compound; space group; functional; atomic volume [Å³ per atom]
monoclinic AgAuBa2O4; C2/m, monoclinic; r2SCAN+D4; 17.8